Relaxed structures from a DFT study of the reaction Si-H* + Sb(NMe2)3 → Si-Sb(NMe2)2* + HNMe2 (ligand exchange on a hydrogen-ended surface) on Si(100)-(2×1), with one H on each dimer atom

They can include metastable forms and reference structures, such as a clean host or a free molecule. Learned potentials proposed many of the starting structures, and made any amorphous part.

A slab (C6H42N3SbSi56), relaxed in r2SCAN+rVV10 with the first 32 atoms held:
108
Lattice="10.8715 0 0 0 10.8715 0 0 0 30" pbc="T T F"
H 0.806 0.806 6.005
H 6.239 0.804 6
H 1.912 1.912 6.005
H 7.35 1.914 6
H 3.524 3.524 6.005
H 8.957 3.522 6
H 4.63 4.63 6.005
H 10.068 4.632 6
H 0.804 6.239 6
H 6.242 6.242 6.005
H 7.348 7.348 6.005
H 1.914 7.35 6
H 3.522 8.957 6
H 8.959 8.959 6.005
H 4.632 10.068 6
H 10.066 10.066 6.005
Si 0 0 6.928
Si 5.436 0 6.928
Si 2.718 2.718 6.928
Si 8.154 2.718 6.928
Si 0 5.436 6.928
Si 5.436 5.436 6.928
Si 2.718 8.154 6.928
Si 8.154 8.154 6.928
Si 4.077 1.359 8.287
Si 9.513 1.359 8.287
Si 1.359 4.077 8.287
Si 6.795 4.077 8.287
Si 4.077 6.795 8.287
Si 9.513 6.795 8.287
Si 1.359 9.513 8.287
Si 6.795 9.513 8.287
Si 8.13 0.024 9.645
Si 5.46 2.691 9.643
Si 10.847 2.741 9.642
Si 8.176 5.415 9.644
Si 2.695 5.458 9.643
Si 0.019 8.132 9.644
Si 5.414 8.177 9.643
Si 2.745 10.849 9.642
Si 1.362 1.36 10.912
Si 4.077 4.072 10.914
Si 6.796 6.799 10.921
Si 9.506 9.512 10.922
Si 6.795 1.357 11.089
Si 9.507 4.074 11.082
Si 1.354 6.793 11.079
Si 4.086 9.519 11.084
Si 0.005 -0.001 12.225
Si 2.717 2.717 12.233
Si 5.439 5.428 12.225
Si 8.144 8.163 12.249
Si 5.442 0.003 12.501
Si 8.151 2.718 12.491
Si 10.864 5.432 12.479
Si 2.721 8.156 12.466
Si 9.599 1.283 13.719
Si 4.002 1.442 13.731
Si 1.427 4 13.719
Si 6.713 4.153 13.735
Si 4.147 6.716 13.696
Si 9.432 6.865 13.723
Si 1.293 9.586 13.71
Si 6.869 9.443 13.766
Si 2.213 0.503 14.935
Si 0.511 2.208 14.946
Si 4.903 3.248 14.945
Si 3.207 4.947 14.928
Si 7.638 5.949 14.948
Si 5.916 7.635 14.941
Si 10.391 8.641 14.931
Si 8.707 10.35 14.938
H 2.592 0.107 16.323
H 0.133 2.585 16.341
H 2.834 5.335 16.322
H 8.02 5.588 16.346
H 5.476 7.967 16.329
H 10.766 8.274 16.33
H 7.582 2.17 16.429
H 5.243 2.901 16.356
H 8.417 10.73 16.351
H 7.538 8.625 17.215
C 7.726 2.411 17.487
Sb 5.766 0.116 17.632
H 7.693 3.506 17.579
H 8.742 2.087 17.765
H 2.709 1.719 18.114
N 6.697 1.805 18.297
C 7.535 8.643 18.307
H 2.471 10.154 18.442
H 4.215 2.506 18.643
H 8.529 8.992 18.633
H 7.42 7.606 18.651
N 6.459 9.468 18.808
N 4.21 0.429 18.925
C 3.515 1.7 18.867
H 3.84 9.244 19.122
C 3.303 10.193 19.164
C 6.84 2.106 19.705
H 3.052 1.912 19.839
H 6.775 3.19 19.869
H 7.807 1.769 20.11
H 2.859 10.286 20.164
H 6.042 1.63 20.274
C 6.451 9.532 20.254
H 5.66 10.196 20.6
H 6.27 8.534 20.675
H 7.41 9.892 20.661

A slab (C6H42N3SbSi56), relaxed in r2SCAN+rVV10 with the first 32 atoms held:
108
Lattice="10.8715 0 0 0 10.8715 0 0 0 30" pbc="T T F"
H 0.806 0.806 6.005
H 6.239 0.804 6
H 1.912 1.912 6.005
H 7.35 1.914 6
H 3.524 3.524 6.005
H 8.957 3.522 6
H 4.63 4.63 6.005
H 10.068 4.632 6
H 0.804 6.239 6
H 6.242 6.242 6.005
H 7.348 7.348 6.005
H 1.914 7.35 6
H 3.522 8.957 6
H 8.959 8.959 6.005
H 4.632 10.068 6
H 10.066 10.066 6.005
Si 0 0 6.928
Si 5.436 0 6.928
Si 2.718 2.718 6.928
Si 8.154 2.718 6.928
Si 0 5.436 6.928
Si 5.436 5.436 6.928
Si 2.718 8.154 6.928
Si 8.154 8.154 6.928
Si 4.077 1.359 8.287
Si 9.513 1.359 8.287
Si 1.359 4.077 8.287
Si 6.795 4.077 8.287
Si 4.077 6.795 8.287
Si 9.513 6.795 8.287
Si 1.359 9.513 8.287
Si 6.795 9.513 8.287
Si 8.13 0.024 9.643
Si 5.46 2.695 9.644
Si 10.848 2.741 9.643
Si 8.177 5.411 9.642
Si 2.696 5.457 9.644
Si 0.023 8.131 9.644
Si 5.412 8.177 9.642
Si 2.74 10.849 9.642
Si 1.359 1.36 10.917
Si 4.079 4.076 10.92
Si 6.794 6.792 10.914
Si 9.511 9.514 10.917
Si 6.796 1.36 11.087
Si 9.511 4.075 11.084
Si 1.358 6.793 11.083
Si 4.077 9.515 11.081
Si 10.867 0.005 12.232
Si 2.721 2.714 12.234
Si 5.439 5.436 12.235
Si 8.152 8.15 12.228
Si 5.435 0.002 12.484
Si 8.154 2.719 12.492
Si 10.87 5.433 12.483
Si 2.719 8.154 12.478
Si 9.592 1.287 13.737
Si 4.003 1.434 13.732
Si 1.435 3.998 13.721
Si 6.718 4.155 13.732
Si 4.153 6.723 13.722
Si 9.434 6.869 13.723
Si 6.868 9.433 13.716
Si 1.28 9.587 13.713
Si 2.212 0.495 14.938
Si 4.919 3.236 14.942
Si 3.219 4.937 14.937
Si 7.645 5.947 14.949
Si 5.942 7.649 14.943
Si 10.368 8.656 14.937
Si 8.662 10.352 14.926
Si 0.521 2.209 14.952
H 2.577 0.085 16.326
H 5.287 2.878 16.343
H 2.839 5.317 16.33
H 8.026 5.584 16.347
H 5.565 8.031 16.338
H 10.745 8.285 16.334
H 8.263 10.706 16.317
H 0.169 2.595 16.35
H 8.424 2.596 16.667
H 7.137 3.365 17.625
C 8.071 2.804 17.694
H 9.692 0.719 17.776
H 3.394 1.589 17.844
Sb 6.129 0.594 18.202
H 3.482 3.32 18.204
H 8.82 3.455 18.162
N 7.887 1.61 18.491
C 3.685 2.316 18.608
C 9.131 0.899 18.708
H 5.549 8.644 18.886
N 5.077 2.159 18.953
H 8.94 10.809 19.184
H 9.785 1.488 19.366
H 3.022 2.17 19.473
H 5.409 4.139 19.574
N 6.549 10.254 19.786
C 5.542 3.108 19.934
C 5.813 9.01 19.881
H 6.603 2.954 20.13
H 6.427 8.238 20.364
H 4.884 9.103 20.466
H 4.993 3.018 20.883
H 7.407 0.881 20.968
C 6.85 10.823 21.083
H 5.944 0.161 21.673
H 7.468 10.127 21.666

A slab (C6H42N3SbSi56), relaxed in r2SCAN+rVV10 with the first 32 atoms held:
108
Lattice="10.8715 0 0 0 10.8715 0 0 0 30" pbc="T T F"
H 0.806 0.806 6.005
H 6.239 0.804 6
H 1.912 1.912 6.005
H 7.35 1.914 6
H 3.524 3.524 6.005
H 8.957 3.522 6
H 4.63 4.63 6.005
H 10.068 4.632 6
H 0.804 6.239 6
H 6.242 6.242 6.005
H 7.348 7.348 6.005
H 1.914 7.35 6
H 3.522 8.957 6
H 8.959 8.959 6.005
H 4.632 10.068 6
H 10.066 10.066 6.005
Si 0 0 6.928
Si 5.436 0 6.928
Si 2.718 2.718 6.928
Si 8.154 2.718 6.928
Si 0 5.436 6.928
Si 5.436 5.436 6.928
Si 2.718 8.154 6.928
Si 8.154 8.154 6.928
Si 4.077 1.359 8.287
Si 9.513 1.359 8.287
Si 1.359 4.077 8.287
Si 6.795 4.077 8.287
Si 4.077 6.795 8.287
Si 9.513 6.795 8.287
Si 1.359 9.513 8.287
Si 6.795 9.513 8.287
Si 8.129 0.023 9.644
Si 5.46 2.694 9.643
Si 10.849 2.74 9.642
Si 8.177 5.412 9.642
Si 2.695 5.458 9.644
Si 0.022 8.132 9.644
Si 5.412 8.179 9.642
Si 2.741 10.848 9.643
Si 1.359 1.359 10.917
Si 4.078 4.075 10.918
Si 6.795 6.797 10.913
Si 9.511 9.514 10.92
Si 6.793 1.358 11.087
Si 9.513 4.074 11.082
Si 1.359 6.797 11.083
Si 4.078 9.514 11.084
Si 10.869 0.004 12.235
Si 2.722 2.713 12.233
Si 5.437 5.44 12.228
Si 8.151 8.152 12.234
Si 5.435 -0.001 12.492
Si 8.154 2.717 12.484
Si -0.001 5.435 12.48
Si 2.719 8.156 12.484
Si 9.587 1.285 13.733
Si 3.997 1.431 13.737
Si 1.438 4.003 13.715
Si 6.721 4.157 13.716
Si 4.155 6.721 13.723
Si 9.435 6.867 13.722
Si 6.872 9.434 13.73
Si 1.282 9.592 13.722
Si 0.506 2.223 14.94
Si 4.929 3.237 14.927
Si 3.222 4.932 14.939
Si 7.646 5.94 14.945
Si 5.943 7.644 14.948
Si 10.37 8.653 14.937
Si 8.669 10.354 14.941
Si 2.198 0.509 14.953
H 0.138 2.632 16.328
H 5.333 2.883 16.317
H 2.847 5.304 16.336
H 8.024 5.559 16.339
H 5.56 8.011 16.343
H 10.75 8.273 16.331
H 8.297 10.712 16.34
H 2.549 0.12 16.351
H 5.185 0.087 16.678
H 6.46 10.189 17.652
C 5.53 10.759 17.71
H 10.2 1.054 17.814
H 3.919 1.981 17.773
Sb 7.483 2.093 18.209
H 4.772 10.119 18.18
H 10.104 10.204 18.21
N 5.719 1.088 18.496
C 9.912 0.345 18.596
C 4.478 1.806 18.706
H 8.054 4.923 18.893
N 8.524 0.515 18.951
H 4.674 2.771 19.174
H 3.822 1.226 19.369
H 10.585 0.503 19.452
H 8.205 9.423 19.625
N 7.063 3.307 19.793
C 7.81 4.545 19.889
C 8.066 10.463 19.959
H 7.005 10.615 20.154
H 7.212 5.311 20.398
H 8.752 4.44 20.451
H 8.616 10.578 20.905
H 6.197 1.814 20.976
C 6.764 2.737 21.091
H 7.671 2.516 21.675
H 6.157 3.438 21.679

A slab (C6H42N3SbSi56), relaxed in r2SCAN+rVV10 with the first 32 atoms held:
108
Lattice="10.8715 0 0 0 10.8715 0 0 0 30" pbc="T T F"
H 0.806 0.806 6.006
H 6.239 0.804 6
H 1.912 1.912 6.006
H 7.35 1.914 6
H 3.524 3.524 6.006
H 8.957 3.522 6
H 4.63 4.63 6.006
H 10.068 4.632 6
H 0.804 6.239 6
H 6.242 6.242 6.006
H 7.348 7.348 6.006
H 1.914 7.35 6
H 3.522 8.957 6
H 8.959 8.959 6.006
H 4.632 10.068 6
H 10.066 10.066 6.006
Si 0 0 6.928
Si 5.436 0 6.928
Si 2.718 2.718 6.928
Si 8.154 2.718 6.928
Si 0 5.436 6.928
Si 5.436 5.436 6.928
Si 2.718 8.154 6.928
Si 8.154 8.154 6.928
Si 4.077 1.359 8.287
Si 9.513 1.359 8.287
Si 1.359 4.077 8.287
Si 6.795 4.077 8.287
Si 4.077 6.795 8.287
Si 9.513 6.795 8.287
Si 1.359 9.513 8.287
Si 6.795 9.513 8.287
Si 8.127 0.025 9.644
Si 5.46 2.694 9.645
Si 10.851 2.74 9.644
Si 8.177 5.412 9.643
Si 2.696 5.455 9.644
Si 0.022 8.131 9.643
Si 5.413 8.181 9.642
Si 2.742 10.851 9.644
Si 1.363 1.361 10.922
Si 4.076 4.072 10.922
Si 6.796 6.798 10.912
Si 9.508 9.513 10.915
Si 6.793 1.36 11.09
Si 9.51 4.072 11.083
Si 1.357 6.791 11.08
Si 4.083 9.523 11.084
Si 10.864 0.005 12.226
Si 2.727 2.709 12.249
Si 5.435 5.442 12.225
Si 8.152 8.154 12.233
Si 5.438 0.007 12.502
Si 8.154 2.716 12.492
Si 10.867 5.43 12.479
Si 2.72 8.158 12.466
Si 9.589 1.278 13.736
Si 1.429 3.997 13.722
Si 6.718 4.165 13.719
Si 4.151 6.73 13.71
Si 9.435 6.864 13.719
Si 6.878 9.439 13.731
Si 1.281 9.584 13.697
Si 4.007 1.434 13.766
Si 2.199 0.482 14.942
Si 0.514 2.204 14.948
Si 4.915 3.272 14.937
Si 3.205 4.956 14.93
Si 7.644 5.948 14.946
Si 5.938 7.65 14.935
Si 10.382 8.644 14.929
Si 8.683 10.34 14.946
H 2.531 0.043 16.33
H 0.153 2.587 16.346
H 2.837 5.331 16.328
H 8.02 5.57 16.341
H 5.542 8.03 16.323
H 10.769 8.271 16.322
H 7.606 2.16 16.419
H 5.296 2.987 16.351
H 8.334 10.68 16.356
H 3.185 2.11 17.21
C 7.859 2.296 17.475
Sb 5.555 0.342 17.623
H 8.954 2.247 17.557
H 7.552 3.315 17.761
H 7.16 8.16 18.1
N 7.244 1.273 18.287
C 3.209 2.11 18.302
H 4.716 7.923 18.441
H 3.562 3.103 18.625
H 7.946 9.665 18.634
H 2.174 1.998 18.653
N 4.034 1.032 18.801
C 7.141 8.964 18.856
N 5.87 9.659 18.916
H 3.816 9.293 19.13
C 4.763 8.754 19.163
C 7.554 1.407 19.692
H 7.353 8.498 19.827
H 8.639 1.333 19.851
H 7.228 2.376 20.104
C 4.109 1.033 20.247
H 4.864 8.308 20.162
H 7.075 0.611 20.261
H 4.769 0.238 20.593
H 4.478 1.99 20.646
H 3.112 0.862 20.676

A slab (C4H35N2SbSi56), relaxed in r2SCAN+rVV10 with the first 32 atoms held:
98
Lattice="10.8715 0 0 0 10.8715 0 0 0 30" pbc="T T F"
H 0.806 0.806 6.005
H 6.239 0.804 6
H 1.912 1.912 6.005
H 7.35 1.914 6
H 3.524 3.524 6.005
H 8.957 3.522 6
H 4.63 4.63 6.005
H 10.068 4.632 6
H 0.804 6.239 6
H 6.242 6.242 6.005
H 7.348 7.348 6.005
H 1.914 7.35 6
H 3.522 8.957 6
H 8.959 8.959 6.005
H 4.632 10.068 6
H 10.066 10.066 6.005
Si 0 0 6.928
Si 5.436 0 6.928
Si 2.718 2.718 6.928
Si 8.154 2.718 6.928
Si 0 5.436 6.928
Si 5.436 5.436 6.928
Si 2.718 8.154 6.928
Si 8.154 8.154 6.928
Si 4.077 1.359 8.287
Si 9.513 1.359 8.287
Si 1.359 4.077 8.287
Si 6.795 4.077 8.287
Si 4.077 6.795 8.287
Si 9.513 6.795 8.287
Si 1.359 9.513 8.287
Si 6.795 9.513 8.287
Si 8.13 0.024 9.645
Si 5.461 2.694 9.642
Si 10.848 2.74 9.645
Si 8.177 5.408 9.641
Si 2.694 5.46 9.644
Si 0.023 8.134 9.642
Si 5.412 8.178 9.644
Si 2.74 10.849 9.643
Si 1.358 1.358 10.921
Si 4.079 4.076 10.914
Si 6.795 6.789 10.912
Si 9.515 9.516 10.919
Si 6.795 1.36 11.087
Si 9.508 4.072 11.087
Si 1.357 6.799 11.082
Si 4.078 9.518 11.084
Si 10.863 0.01 12.243
Si 2.725 2.715 12.229
Si 5.433 5.436 12.23
Si 8.158 8.146 12.222
Si 5.438 0.003 12.489
Si 8.151 2.713 12.497
Si 10.869 5.435 12.477
Si 2.714 8.163 12.482
Si 4.002 1.439 13.736
Si 1.432 3.998 13.705
Si 6.711 4.154 13.728
Si 4.149 6.726 13.716
Si 9.434 6.866 13.723
Si 6.887 9.433 13.706
Si 1.28 9.6 13.727
Si 9.579 1.275 13.753
Si 0.504 2.23 14.95
Si 4.909 3.248 14.947
Si 3.206 4.943 14.928
Si 7.641 5.943 14.942
Si 5.943 7.654 14.929
Si 10.37 8.652 14.941
Si 2.205 0.52 14.952
Si 8.647 10.348 14.98
H 2.585 0.135 16.345
H 0.164 2.663 16.333
H 2.822 5.318 16.323
H 8.018 5.559 16.336
H 5.56 8.041 16.32
H 10.789 8.25 16.317
H 5.263 2.904 16.354
Sb 7.486 0.437 17.117
H 10.549 10.667 17.331
H 7.7 7.699 17.748
N 9.192 1.314 17.831
H 9.125 8.75 17.837
C 10.339 0.491 18.149
H 0.353 1.125 18.281
C 8.168 8.525 18.306
N 7.327 9.699 18.358
H 5.496 8.62 18.491
H 8.102 2.947 18.579
C 8.983 2.351 18.828
H 9.847 3.027 18.844
C 6.045 9.438 18.98
H 5.415 10.329 18.956
H 10.209 10.774 19.071
H 8.373 8.156 19.321
H 8.854 1.953 19.847
H 6.184 9.156 20.033

A slab (C4H35N2SbSi56), relaxed in r2SCAN+rVV10 with the first 32 atoms held:
98
Lattice="10.8715 0 0 0 10.8715 0 0 0 30" pbc="T T F"
H 0.806 0.806 6.005
H 6.239 0.804 6
H 1.912 1.912 6.005
H 7.35 1.914 6
H 3.524 3.524 6.005
H 8.957 3.522 6
H 4.63 4.63 6.005
H 10.068 4.632 6
H 0.804 6.239 6
H 6.242 6.242 6.005
H 7.348 7.348 6.005
H 1.914 7.35 6
H 3.522 8.957 6
H 8.959 8.959 6.005
H 4.632 10.068 6
H 10.066 10.066 6.005
Si 0 0 6.928
Si 5.436 0 6.928
Si 2.718 2.718 6.928
Si 8.154 2.718 6.928
Si 0 5.436 6.928
Si 5.436 5.436 6.928
Si 2.718 8.154 6.928
Si 8.154 8.154 6.928
Si 4.077 1.359 8.287
Si 9.513 1.359 8.287
Si 1.359 4.077 8.287
Si 6.795 4.077 8.287
Si 4.077 6.795 8.287
Si 9.513 6.795 8.287
Si 1.359 9.513 8.287
Si 6.795 9.513 8.287
Si 8.129 0.022 9.645
Si 5.462 2.689 9.641
Si 10.849 2.743 9.643
Si 8.177 5.415 9.645
Si 2.693 5.459 9.642
Si 0.018 8.133 9.643
Si 5.415 8.178 9.644
Si 2.745 10.848 9.642
Si 1.364 1.36 10.912
Si 4.079 4.071 10.907
Si 6.799 6.802 10.923
Si 9.508 9.513 10.924
Si 6.793 1.354 11.089
Si 9.509 4.075 11.085
Si 1.353 6.797 11.078
Si 4.085 9.517 11.087
Si 0.001 0.006 12.224
Si 2.726 2.714 12.229
Si 5.437 5.429 12.216
Si 8.151 8.163 12.257
Si 5.439 0.001 12.506
Si 8.154 2.71 12.487
Si 10.864 5.441 12.481
Si 2.716 8.158 12.47
Si 9.582 1.264 13.724
Si 4 1.441 13.742
Si 1.434 4.003 13.703
Si 6.713 4.149 13.715
Si 4.143 6.708 13.692
Si 9.434 6.871 13.742
Si 1.285 9.595 13.709
Si 6.87 9.438 13.767
Si 2.196 0.512 14.94
Si 0.502 2.223 14.923
Si 4.923 3.243 14.947
Si 3.215 4.935 14.926
Si 7.635 5.93 14.944
Si 5.917 7.62 14.929
Si 10.375 8.673 14.936
Si 8.663 10.371 15.009
H 2.543 0.123 16.34
H 0.154 2.634 16.314
H 5.308 2.904 16.345
H 2.834 5.328 16.316
H 7.992 5.531 16.339
H 5.472 7.954 16.314
H 10.796 8.302 16.322
H 5.893 10.45 16.374
H 4.783 0.705 17.164
C 5.698 0.115 17.305
Sb 8.745 0.406 17.482
H 8.675 7.725 17.489
N 6.797 1.001 17.625
H 7.143 8.619 17.567
C 8.039 8.361 18.128
H 5.49 10.245 18.093
N 8.721 9.552 18.58
H 5.605 2.379 18.656
C 6.508 1.779 18.82
H 10.621 8.603 18.795
H 7.329 2.464 19.04
H 7.73 7.749 18.985
C 9.914 9.242 19.346
H 10.437 10.156 19.634
H 6.334 1.153 19.709
H 9.639 8.711 20.266

A slab (C4H35N2SbSi56), relaxed in r2SCAN+rVV10 with the first 32 atoms held:
98
Lattice="10.8715 0 0 0 10.8715 0 0 0 30" pbc="T T F"
H 0.806 0.806 6.005
H 6.239 0.804 6
H 1.912 1.912 6.005
H 7.35 1.914 6
H 3.524 3.524 6.005
H 8.957 3.522 6
H 4.63 4.63 6.005
H 10.068 4.632 6
H 0.804 6.239 6
H 6.242 6.242 6.005
H 7.348 7.348 6.005
H 1.914 7.35 6
H 3.522 8.957 6
H 8.959 8.959 6.005
H 4.632 10.068 6
H 10.066 10.066 6.005
Si 0 0 6.928
Si 5.436 0 6.928
Si 2.718 2.718 6.928
Si 8.154 2.718 6.928
Si 0 5.436 6.928
Si 5.436 5.436 6.928
Si 2.718 8.154 6.928
Si 8.154 8.154 6.928
Si 4.077 1.359 8.287
Si 9.513 1.359 8.287
Si 1.359 4.077 8.287
Si 6.795 4.077 8.287
Si 4.077 6.795 8.287
Si 9.513 6.795 8.287
Si 1.359 9.513 8.287
Si 6.795 9.513 8.287
Si 8.132 0.025 9.644
Si 5.463 2.694 9.644
Si 10.847 2.738 9.642
Si 8.176 5.41 9.644
Si 2.696 5.46 9.642
Si 0.021 8.134 9.644
Si 5.411 8.176 9.641
Si 2.742 10.848 9.644
Si 1.355 1.355 10.917
Si 4.08 4.078 10.914
Si 6.791 6.793 10.914
Si 9.513 9.517 10.921
Si 6.8 1.362 11.089
Si 9.508 4.068 11.085
Si 1.357 6.796 11.08
Si 4.081 9.515 11.085
Si 10.87 0.002 12.246
Si 2.716 2.719 12.22
Si 5.437 5.434 12.235
Si 8.143 8.16 12.223
Si 5.446 0 12.486
Si 8.157 2.713 12.505
Si 10.867 5.431 12.472
Si 2.716 8.157 12.479
Si 3.998 1.436 13.707
Si 1.435 4.001 13.711
Si 6.713 4.154 13.742
Si 4.152 6.725 13.716
Si 9.424 6.866 13.695
Si 6.894 9.452 13.734
Si 1.284 9.584 13.731
Si 9.598 1.277 13.755
Si 2.223 0.505 14.939
Si 4.901 3.23 14.935
Si 3.213 4.941 14.931
Si 7.638 5.964 14.938
Si 5.937 7.664 14.933
Si 10.351 8.641 14.918
Si 0.53 2.216 14.952
Si 8.669 10.369 15.007
H 7.98 2.317 15.976
H 2.628 0.14 16.33
H 5.233 2.839 16.336
H 2.83 5.314 16.326
H 8.022 5.633 16.342
H 5.553 8.022 16.332
H 10.726 8.182 16.286
H 0.206 2.608 16.353
H 8.927 3.502 16.886
C 8.215 2.673 16.984
H 7.29 3.088 17.414
Sb 8.035 10.589 17.591
H 0.112 0.393 17.749
H 0.741 9.598 17.695
N 8.801 1.619 17.778
C 0.14 10.31 18.278
H 10.099 7.751 18.531
N 9.669 9.833 18.513
C 9.04 2.062 19.141
H 9.774 2.878 19.13
C 9.605 8.529 19.132
H 0.66 10.472 19.233
H 8.566 8.227 19.284
H 8.133 2.441 19.638
H 9.45 1.247 19.739
H 10.097 8.548 20.114

A slab (C4H35N2SbSi56), relaxed in r2SCAN+rVV10 with the first 32 atoms held:
98
Lattice="10.8715 0 0 0 10.8715 0 0 0 30" pbc="T T F"
H 0.806 0.806 6.006
H 6.239 0.804 6
H 1.912 1.912 6.006
H 7.35 1.914 6
H 3.524 3.524 6.006
H 8.957 3.522 6
H 4.63 4.63 6.006
H 10.068 4.632 6
H 0.804 6.239 6
H 6.242 6.242 6.006
H 7.348 7.348 6.006
H 1.914 7.35 6
H 3.522 8.957 6
H 8.959 8.959 6.006
H 4.632 10.068 6
H 10.066 10.066 6.006
Si 0 0 6.928
Si 5.436 0 6.928
Si 2.718 2.718 6.928
Si 8.154 2.718 6.928
Si 0 5.436 6.928
Si 5.436 5.436 6.928
Si 2.718 8.154 6.928
Si 8.154 8.154 6.928
Si 4.077 1.359 8.287
Si 9.513 1.359 8.287
Si 1.359 4.077 8.287
Si 6.795 4.077 8.287
Si 4.077 6.795 8.287
Si 9.513 6.795 8.287
Si 1.359 9.513 8.287
Si 6.795 9.513 8.287
Si 8.13 0.024 9.645
Si 5.461 2.693 9.643
Si 10.848 2.741 9.644
Si 8.177 5.411 9.642
Si 2.694 5.46 9.644
Si 0.021 8.133 9.644
Si 5.413 8.177 9.644
Si 2.743 10.849 9.642
Si 1.362 1.359 10.915
Si 4.079 4.076 10.913
Si 6.795 6.792 10.915
Si 9.512 9.514 10.921
Si 6.795 1.359 11.088
Si 9.508 4.074 11.085
Si 1.357 6.798 11.082
Si 4.08 9.518 11.085
Si 0.001 0.006 12.233
Si 2.722 2.718 12.228
Si 5.436 5.433 12.229
Si 8.149 8.154 12.233
Si 5.439 0.002 12.493
Si 8.152 2.715 12.494
Si 10.866 5.436 12.478
Si 2.718 8.159 12.478
Si 9.59 1.275 13.731
Si 4 1.441 13.731
Si 1.43 3.999 13.708
Si 6.713 4.154 13.732
Si 4.154 6.724 13.71
Si 9.428 6.868 13.722
Si 6.879 9.435 13.731
Si 1.287 9.598 13.722
Si 2.209 0.516 14.948
Si 0.505 2.223 14.947
Si 4.906 3.248 14.945
Si 3.207 4.946 14.924
Si 7.637 5.946 14.948
Si 5.931 7.65 14.948
Si 10.375 8.652 14.933
Si 8.663 10.361 14.971
H 2.596 0.131 16.339
H 0.154 2.639 16.335
H 2.827 5.325 16.318
H 8.023 5.562 16.34
H 5.523 8.01 16.336
H 10.783 8.241 16.31
H 5.252 2.901 16.353
Sb 7.626 0.569 17.1
H 8.593 8.465 17.327
H 10.497 10.295 17.473
N 9.382 1.126 17.974
N 7.034 9.7 17.991
H 0.57 0.772 18.124
C 10.489 0.23 18.209
H 7.308 7.638 18.216
C 7.904 8.56 18.168
H 8.521 2.905 18.681
H 10.284 2.836 18.785
C 9.365 2.245 18.893
H 5.393 10.665 18.876
H 5.405 8.905 19.042
C 6.039 9.801 19.041
H 8.504 8.613 19.09
H 10.461 10.643 19.21
H 9.298 1.932 19.947
H 6.482 9.891 20.046

A slab (C4H35N2SbSi56), relaxed in r2SCAN+rVV10 with the first 32 atoms held:
98
Lattice="10.8715 0 0 0 10.8715 0 0 0 30" pbc="T T F"
H 0.806 0.806 6.006
H 6.239 0.804 6
H 1.912 1.912 6.006
H 7.35 1.914 6
H 3.524 3.524 6.006
H 8.957 3.522 6
H 4.63 4.63 6.006
H 10.068 4.632 6
H 0.804 6.239 6
H 6.242 6.242 6.006
H 7.348 7.348 6.006
H 1.914 7.35 6
H 3.522 8.957 6
H 8.959 8.959 6.006
H 4.632 10.068 6
H 10.066 10.066 6.006
Si 0 0 6.928
Si 5.436 0 6.928
Si 2.718 2.718 6.928
Si 8.154 2.718 6.928
Si 0 5.436 6.928
Si 5.436 5.436 6.928
Si 2.718 8.154 6.928
Si 8.154 8.154 6.928
Si 4.077 1.359 8.287
Si 9.513 1.359 8.287
Si 1.359 4.077 8.287
Si 6.795 4.077 8.287
Si 4.077 6.795 8.287
Si 9.513 6.795 8.287
Si 1.359 9.513 8.287
Si 6.795 9.513 8.287
Si 8.13 0.024 9.645
Si 5.461 2.695 9.642
Si 10.849 2.74 9.646
Si 8.178 5.408 9.641
Si 2.694 5.46 9.644
Si 0.023 8.134 9.642
Si 5.412 8.178 9.644
Si 2.739 10.85 9.644
Si 1.358 1.358 10.923
Si 4.079 4.076 10.914
Si 6.794 6.788 10.91
Si 9.516 9.516 10.919
Si 6.795 1.362 11.087
Si 9.508 4.072 11.087
Si 1.357 6.799 11.082
Si 4.077 9.518 11.085
Si 10.862 0.011 12.245
Si 2.727 2.714 12.231
Si 5.432 5.438 12.231
Si 8.159 8.143 12.218
Si 5.436 0.005 12.489
Si 8.151 2.714 12.498
Si 10.869 5.436 12.477
Si 2.713 8.164 12.483
Si 4.004 1.44 13.742
Si 1.433 3.998 13.703
Si 6.711 4.156 13.728
Si 4.147 6.727 13.717
Si 9.434 6.868 13.724
Si 6.886 9.43 13.697
Si 1.28 9.602 13.729
Si 9.576 1.276 13.755
Si 0.503 2.232 14.949
Si 3.204 4.944 14.929
Si 7.641 5.945 14.942
Si 5.943 7.655 14.926
Si 10.368 8.655 14.943
Si 2.204 0.521 14.955
Si 4.91 3.252 14.95
Si 8.642 10.345 14.974
H 0.175 2.671 16.333
H 2.815 5.316 16.323
H 8.014 5.566 16.338
H 5.562 8.047 16.316
H 10.783 8.26 16.323
H 2.581 0.14 16.351
H 5.27 2.917 16.359
Sb 7.429 0.44 17.074
H 10.498 10.743 17.374
N 9.106 1.391 17.768
H 7.721 7.74 17.783
H 9.131 8.813 17.864
C 10.247 0.59 18.16
H 0.248 1.237 18.308
C 8.176 8.58 18.333
H 8.005 3.068 18.387
N 7.318 9.742 18.37
H 5.501 8.633 18.485
C 8.855 2.466 18.714
H 9.734 3.121 18.759
C 6.034 9.458 18.981
H 5.39 10.339 18.956
H 10.085 0.029 19.094
H 8.381 8.228 19.353
H 8.654 2.111 19.738
H 6.171 9.174 20.033
